Computed values

Crystal & Space group & Case & Theory & Remark & Result \\
\hline
Cu2HgSiSe4 & Pmn21 & P on Si's site & r²SCAN with HSE06 band edges & - & unpaired electron count at charge +1 0.00; unpaired electron count at charge 0 1 \\
monoclinic lithium hexatitanate (Li2Ti6O13) & C2/m, #12 & interstitial Ti & r²SCAN with HSE06 band edges & further charges may be stable & unpaired electron count at charge +4 0.00; unpaired electron count at charge +3 1; unpaired electron count at charge +2 2; unpaired electron count at charge 0 0.00 \\
orthorhombic zinc metavanadate (ZnV2O6) & Pbcn, #60 & O-site vacancy, 8d site (0.08, 0.12, 0.6) & r²SCAN with HSE06 band edges & further charges may be stable & unpaired electron count at charge +2 0.00; unpaired electron count at charge +1 1 \\
monoclinic Al2CaSiO6 & Cc, #9 & Mn-on-Al substitution, site 4a: 0.3 0.4 0.97 & r²SCAN with HSE06 band edges & further charges may be stable & unpaired electron count at charge +2 2; unpaired electron count at charge +1 3; unpaired electron count at charge 0 4; unpaired electron count at charge -1 5; unpaired electron count at charge -2 4 \\